{"compound": "Sc2PtAl", "space_group": "P4/mmm", "method": "DFT-r2SCAN", "interband ε2 at 3 eV": 11, "interband ε2 at 5 eV": 13}
{"compound": "Sc₃IrGa₅", "space_group": "Amm2, orthorhombic", "method": "DFT-r2SCAN", "average volume per atom [Å^3/atom]": 17.4}
{"compound": "Tm2CuB4O10", "space_group": "P21/c", "method": "r2SCAN shifted to the HSE06 gap", "remark": "4f levels left out", "energy at which direct absorption first reaches 1 per micrometre [eV]": 3.97, "computed optical absorption onset relative to Eg [eV]": 0.11, "energy at which direct absorption first reaches 10 per micrometre [eV]": 5.04, "direct contribution to the absorption coefficient at 589 nm [per μm]": 0.00, "maximum theoretical PV efficiency for a 0.5-micrometer-thick absorber (direct absorption only) [%]": 0.0}
{"compound": "IrAu₄Zn₅", "space_group": "P4/mmm, tetragonal", "method": "DFT-r2SCAN", "stiffness coefficient c11 [GPa]": 175, "stiffness coefficient c12 [GPa]": 138, "stiffness coefficient c13 [GPa]": 139, "stiffness coefficient c33 [GPa]": 156, "stiffness coefficient c44 [GPa]": 58.2, "stiffness coefficient c66 [GPa]": 63.5}
{"compound": "CuSbF₅", "space_group": "C2/c, monoclinic", "method": "r2SCAN+U+rVV10", "mean atoms-in-molecules (AIM) charge on Cu [e]": 1.47, "mean atoms-in-molecules (AIM) charge on Sb [e]": 2.26, "mean atoms-in-molecules (AIM) charge on F [e]": -0.75}
{"compound": "RbTaCl₆", "space_group": "C2/c, monoclinic", "method": "r2SCAN+rVV10", "hole effective mass mh* at 11° to the [101] axis [m_e]": 4.8, "hole effective mass mh* at 11° to the [101̄] axis [m_e]": 7.9, "hole effective mass along [010] [m_e]": 9.1}
{"compound": "LaSc₃Cu₈", "space_group": "P3m1, trigonal", "method": "DFT-r2SCAN", "worst-axis ρ0λ [×10⁻¹⁶ Ω m²]": 28.1}
{"compound": "SrAg₂SnS₄", "space_group": "I222, orthorhombic", "method": "r2SCAN+SOC", "Eg (r2SCAN+SOC) [eV]": 0.57}
{"compound": "AcZnIO6", "space_group": "P312", "method": "DFT-HSE06", "computed E_gap [eV]": 4.08}
{"compound": "CaYSn₂", "space_group": "Pmc2₁, orthorhombic", "method": "DFT-r2SCAN", "interband ε2 at 0.5 eV": 17, "interband ε2 at 0.75 eV": 18, "interband ε2 at 1 eV": 20, "interband ε2 at 1.25 eV": 12, "interband ε2 at 1.5 eV": 10, "interband ε2 at 2 eV": 15}
{"compound": "Ti₂IrZn₅", "space_group": "Pbam, orthorhombic", "method": "DFT-r2SCAN", "optical reflectivity R at 450 nm [%]": 47, "optical reflectivity R at 550 nm [%]": 54, "optical reflectivity R at 633 nm [%]": 57, "optical reflectivity R at 650 nm [%]": 57}
{"compound": "(NH₄)₃KCu₂Cl₈·4H₂O", "space_group": "P4̄, tetragonal", "method": "r2SCAN+U+rVV10", "⟨μ_spin(Cu)⟩ including induced moments [μB]": 1}
{"compound": "Fr2Li2CoO4", "space_group": "P-1", "method": "r2SCAN+U", "nearest-neighbour bond length d(Co–O) [angstrom]": 1.77, "nearest-neighbour bond length d(Li–O) [angstrom]": 1.92, "nearest-neighbour bond length d(Fr–O) [angstrom]": 2.96}
{"compound": "TlAc(SeO₄)₂", "space_group": "C2/m, monoclinic", "method": "r2SCAN+SOC", "valence-band spin splitting [meV]": 0.00, "VB spin-splitting coefficient α [eV Å]": 0.00, "conduction band spin-splitting energy [meV]": 0.00, "CB spin-splitting coefficient α [eV Å]": 0.00}
{"compound": "ZrIr6Si4", "space_group": "P-6m2", "method": "DFT-r2SCAN", "density of states at the Fermi energy [per eV per atom]": 0.45}
{"compound": "Sr₂ZrTaO₆", "space_group": "C2/m, monoclinic", "method": "DFT-r2SCAN", "average volume per atom [Å^3/atom]": 13.5}
{"compound": "IrBiSb", "space_group": "P2₁/c, monoclinic", "method": "r2SCAN shifted to the HSE06 gap", "index of refraction along b at a wavelength of 589 nm": 4.25, "refractive index at 589 nm in a direction 40° from the a axis": 4.51, "principal index of refraction at λ = 589 nm with vibration direction 15° from c": 4.68}
{"compound": "YGeS", "space_group": "I4/mmm, tetragonal", "method": "DFT-r2SCAN", "stiffness coefficient c11 [GPa]": 186, "stiffness coefficient c12 [GPa]": 52.0, "stiffness coefficient c13 [GPa]": 38.2, "stiffness coefficient c33 [GPa]": 152, "stiffness coefficient c44 [GPa]": 38.8, "stiffness coefficient c66 [GPa]": 85.9}
{"compound": "HfIr₆Ga₅", "space_group": "Immm, orthorhombic", "method": "DFT-r2SCAN", "free-carrier plasma energy without interband screening [eV]": 4.69, "minimum Drude plasma frequency over polarization directions [eV]": 3.33, "lowest-energy plasmon [eV]": 20.12, "absorptance averaged over the solar spectrum in the opaque limit [%]": 46, "light transmittance τv of a 10 nm layer [%]": 28, "hyperbolic bandwidth [eV]": 0.00}
{"compound": "Zr₁₀IrSb₅", "space_group": "I422, tetragonal", "method": "DFT-r2SCAN", "average Bader volume of Zr [Å^3]": 17.3, "average Bader volume of Ir [Å^3]": 27.0, "average Bader volume of Sb [Å^3]": 29.6}
{"compound": "Ca2InGa7", "space_group": "P-4m2", "method": "DFT-r2SCAN", "density of states at the Fermi energy [per eV per atom]": 0.20}
{"compound": "Ca₄Pt₃Au", "space_group": "Pmm2, orthorhombic", "method": "DFT-r2SCAN", "interband ε2 at 0.5 eV": 6.8, "interband ε2 at 0.75 eV": 5.5, "interband ε2 at 1 eV": 14, "interband ε2 at 1.25 eV": 18, "interband ε2 at 1.5 eV": 16, "interband ε2 at 2 eV": 17}
{"compound": "SmRhIn2", "space_group": "Cmcm", "method": "DFT-r2SCAN", "average imaginary part of the interband relative permittivity (800–2500 nm)": 29}
{"compound": "CaSn(OH)2Br2", "space_group": "P3m1", "method": "DFT-r2SCAN", "m* of holes parallel to the (001) plane [m_e]": 1.2}